interstitial H near the interface of SiO2 on 4H-SiC(1-100), 2.3 Å into the amorphous SiO2 from interface 1, bonded to 1 O at charge +1, bonded to 1 O at charge -1 / HSE (remark: one site in one model; the H stays a proton, with its electrons on the stack's own atoms) / net spin moment (charge state -1): 0.00 μB / length of the H atom's shortest bond, to O (charge state -1): 0.963 Å / intrinsic atomic orbital (IAO) charge of the H atom (charge state -1): 0.39 e
H interstitial near the SiO$_{2}$–Si(110) interface, d = 1.5 Å into Si from interface 1, 2-fold Si coordination for q = +1, 1-fold for q = -1 / HSE (remark: one site in one model; its depth differs with its charge) / net spin moment (charge state -1): 0.00 μB / length of the H atom's shortest bond, to Si (charge state -1): 1.728 Å / intrinsic atomic orbital (IAO) charge of the H atom (charge state -1): -0.27 e
O vacancy in the vicinity of the a-InGaZnO$_{4}$/a-SiO$_{2}$ interface, at a depth of 0.3 Å in amorphous SiO$_{2}$ from interface 1, with 1 In, 1 Si and 1 Zn nearest neighbors / HSE (remark: one site in one model) / net spin moment (charge state +2): 0.00 μB / shortest distance across the vacancy, Zn-In (charge state +2): 3.34 Å
near-interfacial V_O defect with one S atom added, a-Al$_{2}$O$_{3}$ on a-InGaZnO$_{4}$, distance from interface 1 into the amorphous Al$_{2}$O$_{3}$: 5.1 Å / HSE (remark: one site in one model) / net spin moment (charge state +4): 0.00 μB / length of the S atom's shortest bond, to O (charge state +4): 1.624 Å / intrinsic atomic orbital (IAO) charge of the S atom (charge state +4): 0.96 e
Ga dangling bond (backed by three As) with Si in place of the Ga near the interface of Al2O3 on In0.5Ga0.5As(110), lower In$_{0.5}$Ga$_{0.5}$As (110) face against Al$_{2}$O$_{3}$, interface 2, 0.8 Å into In$_{0.5}$Ga$_{0.5}$As / HSE (remark: one site in one model) / net spin moment (charge state +1): 1 μB / length of the Si atom's shortest bond, to As (charge state +1): 2.366 Å / intrinsic atomic orbital (IAO) charge of the Si atom (charge state +1): 0.20 e / largest Hirshfeld spin of one atom, on Si (charge state +1): 0.53 μB
Fe interstitial within a freestanding 2H-WSe$_{2}$ monolayer / HSE (remark: the same atoms are lower as another defect; such sites, shapes and spins missed their lab check) / net spin moment (charge +2): 2 μB / distance from the Fe atom to its nearest neighbour, W (charge +2): 2.30 Å / Bader charge of the Fe atom (charge +2): 0.36 e / net spin moment (charge +1): 3 μB / distance from the Fe atom to its nearest neighbour, W (charge +1): 2.29 Å / Bader charge of the Fe atom (charge +1): 0.36 e
Te on Mo's site in free-standing monolayer 2H-MoTe2 / HSE (remark: the spin is unsure; may be a broken-symmetry spin state; such sites, shapes and spins missed their lab check) / net spin moment (charge +2): 0.0 μB
interstitial H near the Si$_{0.5}$Ge$_{0.5}$/Si(001) interface, with the Si$_{0.5}$Ge$_{0.5}$ pseudomorphic, d = 1.4 Å into Si from interface 1, 2-fold Si coordination for q = +1, 1-fold for q = -1 / HSE (remark: one site in one model) / net spin moment (charge state 0): 1 μB / length of the H atom's shortest bond, to Si (charge state 0): 1.612 Å / intrinsic atomic orbital (IAO) charge of the H atom (charge state 0): -0.11 e / largest Hirshfeld spin of one atom, on Si (charge state 0): 0.19 μB
Si dangling bond (backed by two N and one O) with As in place of the Si near the interface of SiO2 on Si3N4, distance from interface 2 into the amorphous Si$_{3}$N$_{4}$: 0.7 Å / HSE (remark: one site in one model) / net spin moment (charge state -2): 0.00 μB / length of the As atom's shortest bond, to N (charge state -2): 1.807 Å / intrinsic atomic orbital (IAO) charge of the As atom (charge state -2): 0.47 e
O vacancy in the vicinity of the a-In$_{2}$O$_{3}$/a-HfO$_{2}$ interface, 5.3 Å deep in the a-In$_{2}$O$_{3}$ layer measured from interface 2, bonded to 4 In / HSE (remark: one site in one model; the defect moves or rebonds away from this site) / net spin moment (charge state +2): 0.00 μB / shortest distance across the vacancy, In-In (charge state +2): 3.51 Å
an O vacancy near the interface of amorphous Al2O3 on amorphous In3GaZn2O8, 6.8 Å into the amorphous In3GaZn2O8 from interface 1, at a site bonded to 1 Ga + 1 In + 2 Zn / HSE (remark: one site in one model) / net spin moment (charge state 0): 0.00 μB / shortest distance across the vacancy, Zn-Zn (charge state 0): 2.48 Å